H-passivated GaN(000-1), neutral O atom on N's site, H on three top atoms in four, 1.05 nm² cell by r2SCAN+rVV10 (remark: the polar slab has an unscreened field) -> Bader charge of the O atom (in the top atomic layer (a covered site)) -1.31 e, Bader charge of the O atom (in the third atomic layer) -1.35 e, Bader charge of the O atom (in the fifth atomic layer) -1.35 e